Simulation summary

We ran PBEsol on r²SCAN+rVV10 geometries on rutile TiO₂ codoped with 2 Ta_Ti and 2 N_O per 8 f.u. (most stable configuration found, cell and ions fully relaxed, P1 symmetry, ideal rutile axes (a ≤ b)) (remark: not checked against measurements) and found that its mean Z*aa(N) is -3.94 e, its average Born dynamical charge of N along b is -3.77 e, its average c-axis Born charge of nitrogen is -4.69 e, its mean Z*aa(O) is -3.06 e, its average Born dynamical charge of O along b is -3.10 e and its average c-axis Born charge of oxygen is -3.72 e.

We ran PBEsol on r²SCAN+rVV10 geometries on TiO₂:N,F (rutile, 1 N_O + 1 F_O in 16 f.u.) (lowest arrangement found, stress-free, space group Fmm2, the ideal rutile cell's axes a ≤ b) (remark: not checked against measurements) and found that its mean Z*aa(N) is -3.64 e, its average Born dynamical charge of N along b is -3.64 e, its average c-axis Born charge of nitrogen is -4.18 e, its mean Z*aa(F) is -1.76 e, its average Born dynamical charge of F along b is -1.76 e and its average c-axis Born charge of fluorine is -2.04 e.